First-principles data

CaAs2P [P-1, no. 2] by r2SCAN meta-GGA => reflectivity at 450 nm 41 %, reflectivity at 550 nm 39 %, reflectivity at 633 nm 37 %, reflectivity at 650 nm 37 %
DyMoO4Cl [C2/m, no. 12] by r2SCAN meta-GGA => number of electrons in occupied 5d states per Dy atom 1.2, barycentre of the filled part of the Dy 5d band referenced to the valence band edge E_v -3.19 eV, number of electrons in occupied 4d states per Mo atom 3.4, barycentre of the filled part of the Mo 4d band referenced to the valence band edge E_v -4.63 eV, number of electrons in occupied 2p states per O atom 4.7, barycentre of the filled part of the O 2p band referenced to the valence band edge E_v -2.93 eV